DFT results

CH3CH(CH3)NCCH3 adsorbed on the (010) surface of NiSi with mixed Ni/Si termination (lattice parameters b < a < c) / rev-vdW-DF2 / d_min(C–Si), adsorbate C to surface Si: 1.90 Å / d_min(N–Si), adsorbate N to surface Si: 1.89 Å / longest intra-adsorbate C-C bond length: 1.53 Å / longest C–N bond in the adsorbed species: 1.50 Å
amorphous SiO2 with 4.1 OH per nm², band of the Si-O stretch of OH bonded to Si (the lower in wavenumber of 2 such; one mode per cell) at the reacting site before the step O-H* + O-Ru(EtCp)* → (O)2Ru* + EtCpH (earlier: Ru(EtCp)(dmpd) binds at O-H and loses dmpd as Hdmpd; dmpd = 2,4-dimethylpentadienyl), 1.5 nm² cell / GGA-PBEsol (remark: one small patch, and a learned potential made the glass) / mean bond distance of the stretching bonds: 1.651 Å
sphalerite-type AlN with Sr and Ti occupying 12.5% and 12.5% of the cation sublattice, respectively, fully relaxed Al36Sr6Ti6N48 supercell, one special quasi-random structure / HSE06 on r2SCAN+rVV10 geometries (remark: not checked against measurements) / energy referenced to the wurtzite polymorph: 66.4 meV per formula unit
Ti_Si with additional H near the interface of HfO2/SiO2 on strained Si0.75Ge0.25(001) (strained to Si), 3.2 Å into the Si0.75Ge0.25 from interface 1, its upper (001) face against SiO2 / HSE (remark: one site in one model) / net spin polarization N↑ − N↓ in charge state -1: 0.00 μB
the aqueous oxidation of the Ge-Ge bond of Ge(OH)3-GeH3 (a cluster model of germanium) by ClO⁻, 3 further explicit waters, etchant at 1 mol/L, an alternative to the lowest path found, multistep oxidation / ωB97M-V/SMD//B3LYP-D4 (remark: this method missed its lab check; only the oxidant's O transfer was searched, and its Cl transfer may be much faster; ωB97M-V's barriers for Ge and SiGe are far above those from measured etch rates) / Gibbs free energy barrier at 25 °C (largest rise from the reactants or any preceding minimum): 82.7 kJ mol⁻¹
cleavage of nitrogen from surface-bound CH2N(CH2)CH2CH2N, with CH2CH2N(CH2)CH2 and N both staying adsorbed, on Ni2Al3(10-11) terminated by aluminum / rev-vdW-DF2 (remark: this method missed its lab check) / E_a from the adsorbed reactant: 1.35 eV
NH/TiN(111) (1 ML, bulk-continuation N sites), O atom (in C4H10AlO; bonded to C and Al; accepting an H bond from N) of the adsorbed product of the step N-H* + AlMe2(OiPr) → N-AlMe(OiPr)* + CH4, areal coverage of 1.08 per square nanometer / PBEsol ΔSCF on r2SCAN+rVV10 geometries (remark: not checked against measurements; an idealized termination; the product may have lower forms; the hole is probably overscreened in this small cell) / core-level O 1s binding-energy shift (relative to O bonded to C and Al in gaseous AlMe2(OiPr), after adding the adsorbate-free surface's work function): -2.78 eV
tetragonal TiTaN2 [#141], oxygen trapped by the tantalum vacancy, O next to 1 Ti and 2 Ta and 3 N, one Ti atom moved from its own site to a site of Ta, including the vacancy's formation, O taken from O2 gas, removed Ta referred to the pure element / r²SCAN (remark: not checked against measurements; the real crystal is probably full of vacancies, unlike this ideal one) / energy of solution ΔE_sol (ZPE not included): -0.86 eV / heat of solution with zero-point correction: -0.80 eV